Simulation summary

compound & space group & system & measured & method & result \\
\hline
Ba2Ge5S12 & P1 & - & - & a learned potential, on a structure that the potential relaxed and DFT didn't & volume after relaxation with a machine-learning interatomic potential instead of DFT 23.45 Å³ per atom; MLIP formation energy (MLIP-relaxed structure, no DFT relaxation) -0.879 eV/atom; MLP-predicted formation energy with respect to competing phases for a structure relaxed by the MLP only, without DFT 60 meV/atom \\
Cu2CoO4 & P-1 & - & - & r2SCANh & formation enthalpy -0.89 eV/atom \\
YMn6Ge2 & I4/mmm & - & - & r2SCAN+rVV10 & maximum local magnetic moment 3.75 μ_B; saturation magnetisation μ_0M_s 0.58 T; spin polarization ratio at the Fermi energy (absolute value) 10 % \\
BaPb2F6 & P3 & no spin & - & PBE0 & theoretical direct band gap 6.09 eV; density ρ 7.34 g/cc \\
La6Lu3Ir & P63/mmc & - & - & DFT (r2SCAN) & net spin moment 0.00 Bohr magnetons per atom \\
BaTiTeO6 & P-31c & spin-restricted & - & DFT (PBE) & formation enthalpy -2.23 eV/atom \\
Fe2In2Cr7S16 & R3m & transition: Curie & - & r2SCAN fit to orders & mean-field Curie temperature from energy mapping 607 K; Curie–Weiss temperature ΘCW from exchange parameters fitted to magnetic orderings -280 K \\
Ba2BC3N3 & P-1 & - & - & DFT (r2SCAN) & average volume per atom 16.2 Å³ per atom \\
CsMnFeSb2 & Cmmm & - & - & DFT (r2SCAN) & net spin moment 0.00 Bohr magnetons per atom \\
Ni2MnS2 & P-3m1 & - & - & r2SCAN+rVV10 & density ρ 5.71 g/cc; formation energy ΔEcp relative to the most competing phases 159 meV/atom; E_coh 4.39 eV/atom; Fermi-level density of states 0.54 per eV per atom \\
Tm2TeO6 & R-3 & spin-restricted & - & r2SCAN+rVV10 & formation enthalpy -2.72 eV/atom \\
AuAlO2 & I41/a & - & - & r2SCAN+rVV10 & formation enthalpy -1.69 eV/atom \\
Tl2TeBr6 & Fm-3m & - & - & DFT (PBE) & formation enthalpy -0.61 eV/atom \\
15R-ZnS & R3m & - & ZnS (phase not stated): density 4.08 g/cm³ (CVD material), cohesive energy 3.18 eV per atom (bulk 3D crystal) & r2SCAN+rVV10 & density ρ 4.18 g/cc; formation energy ΔEcp relative to the most competing phases -570 meV/atom; E_coh 3.35 eV/atom \\
VMn2Co3As3 & C2221 & - & - & DFT (r2SCAN) & net spin moment 0.78 Bohr magnetons per atom \\
NaTl-type LiGa & - & - & - & DFT (r2SCAN) & density ρ 4.33 g/cc; E_coh 2.57 eV/atom; Fermi-level density of states 0.08 per eV per atom \\
LaMgAl (010) surface & Imma & - & - & DFT (r2SCAN) & electron work function 3.39 eV \\
Ba3Lu4O9 & R3 & - & - & hybrid DFT (HSE06) & net spin moment 0.00 Bohr magnetons per atom \\
NaFeF4 & C2 & - & - & r2SCAN+rVV10 & maximum local magnetic moment 4.00 μ_B; saturation magnetisation μ_0M_s 0.27 T; ferromagnetic stabilization energy relative to the lowest competing magnetic order -75 meV per magnetic atom \\
Mg2PoTe & I-42d & - & - & an optimally tuned hybrid (PBE-based) & optimally tuned short-range exact-exchange fraction 45.1 %; spatial spread of the Wannier orbital on which the hybrid functional is tuned 3.13 Å² \\
K5Th2F13 & Cmc21 & - & - & DFT (r2SCAN) & average volume per atom 16.5 Å³ per atom \\
Bi4TaO8Cl & P4/mmm & - & - & DFT (r2SCAN) & density ρ 9.26 g/cc; formation energy ΔEcp relative to the most competing phases 67 meV/atom; E_coh 4.70 eV/atom \\
MnOsSi & Pnma & - & - & DFT (r2SCAN) & r2SCAN saturation magnetization μ_0M_s 0.00 T \\
LaWN3 & Pna21 & gap: G0W0, wavelength: 589, thickness: 500 & - & DFT (r2SCAN) & theoretical Kane energy EP of the lowest direct interband transition 0.00 eV \\